DFT results

formula & space group & system & method & remark & result \\
\hline
boron nitride (BN) & F-43m & antisite B on the N sublattice, in the q = -2 charge state & r2SCAN meta-GGA & such values missed their lab check & average change in nitrogen 1s binding energy from its perfect-crystal value for 11 atoms 2.6 Å from the defect center (initial-state approximation) -1.60 eV \\
C16 NiZr₂ & - & at the r2SCAN equilibrium geometry & LAK & - & ballistic conductance per unit area across the (001) plane 0.407 ×10¹⁵ S/m²; ballistic conductance per unit area across the (100) plane 0.484 ×10¹⁵ S/m²; ballistic conductance per unit area across the (110) plane 0.483 ×10¹⁵ S/m²; ballistic conductance per unit area across the (101) plane 0.452 ×10¹⁵ S/m²; ballistic conductance per unit area across the (111) plane 0.469 ×10¹⁵ S/m² \\
amorphous Si₃N₄ with 4.3×10¹⁴ cm⁻² NH₂ and 4.3×10¹⁴ cm⁻² NH & - & reaction N-H* + Hf(MeCp)2Me2 → N-Hf(MeCp)2Me* + CH4 (Hf(MeCp)2Me2 = dimethylbis(methylcyclopentadienyl)hafnium) at a full inhibitor layer of acetylacetone (enol) (bound by Hacac + NH2* → C5H7O2* + NH3; 3.4 per nm²), less one molecule per cell,, 10 Pa gas pressure, 1.16 nm² cell & transition-state theory on r²SCAN+rVV10 & not checked against measurements; its edge-sharing tetrahedra may be unusually reactive; one patch of a glass that a learned potential made; the slab has a lower form; with estimated vibrations & Arrhenius activation energy Ea with the adsorbed state as initial state, T = 250 °C 2.45 eV; log₁₀ of the Arrhenius prefactor for the surface reaction starting from the adsorbed state, in s⁻¹, at 250 °C 11.3; log10 of the forward rate constant from the adsorbed state (s⁻¹) at 250 °C -12.4; log10 of the probability of reaction per gas-surface collision at 250 °C -23.1 \\
the asymmetric 66° grain boundary (3 -2 5)/(-4 -1 5) in MnP-type NiSi & - & - & r²SCAN + Landauer transport & this method missed its lab check on pure metals' clean boundaries; a lower structure may exist; may depend on the cell's size; may not be converged & AR 1.91 fΩ m²; mean electron reflection probability for incidence from the (3 -2 5) grain 53.0 %; mean electron reflection probability for incidence from the (-4 -1 5) grain 54.2 %; Landauer–Büttiker conductance per unit area 0.2815 ×10¹⁵ S/m² \\
bare Ru(0001) & - & ordered monolayer of the carboxylic acid C11H5F17O2 (R-COOH → RCOO* + ½ H2, R = 1H,1H,2H,2H-perfluorodecyl), 3.17 molecules per nm², 2 per cell & r²SCAN+rVV10 on rev-vdW-DF2 geometries & this kind of calculation missed its lab check; such changes were mostly too negative & change in work function after coating (Δφ) -0.07 eV \\
H-phase AlTi₂C & - & at the r2SCAN equilibrium geometry & LAK + Boltzmann transport with a constant relaxation time & the same calculation in r2SCAN missed its lab check on Hall coefficients for a constant mean free path; so anisotropic that a polycrystal's value can lie far from the mean & low-field Hall coefficient R0 for H ∥ a at T = 295 K -6.63 ×10⁻¹⁰ m³/C; normal Hall coefficient at 295 K in a weak magnetic field parallel to c (negative for n-type conduction) 1.14 ×10⁻¹⁰ m³/C; ordinary RH at 295 K (low-field limit, directional average, negative if electron-like) -4.04 ×10⁻¹⁰ m³/C \\
bond-switch-generated a-SiO₂ of normal density & - & one NH3 molecule & transition-state theory on rev-vdW-DF2 on r²SCAN+rVV10 geometries & not checked against measurements; the glass is a bond-switching model; uncertain by an order of magnitude or more; a real film may be far more permeable; in some cells a lower path may be missing & lg P at 200 °C (permeability P in mol/(m·s·Pa), dilute permeant, median over 5 cells) -21.4; lg P at 400 °C (permeability P in mol/(m·s·Pa), dilute permeant, median over 5 cells) -19.9; lg P at 900 °C (permeability P in mol/(m·s·Pa), dilute permeant, median over 5 cells) -18.1 \\
clean, atomically smooth (110) surface of body-centered cubic tungsten & - & primitive surface mesh & r²SCAN + Boltzmann transport & this method missed its lab check & non-specularity 1 − p of electron scattering (0 if specular) 0.043; thickness-normalized surface resistivity contribution, Δρ·t per surface, thick film, current-direction average 0.62 μΩ cm nm; thickness-normalised excess resistivity Δρ·d for one surface of a thick film, current in the [001] direction 0.51 μΩ cm nm; thickness-normalised excess resistivity Δρ·d for one surface of a thick film, current in the [1-10] direction 0.73 μΩ cm nm; pre-relaxation diffuseness 1 - p of electron scattering (0 if perfectly specular) 0.047; (ρ − ρ_bulk)·d per surface of a thick film in the fully diffuse limit 14.54 μΩ cm nm \\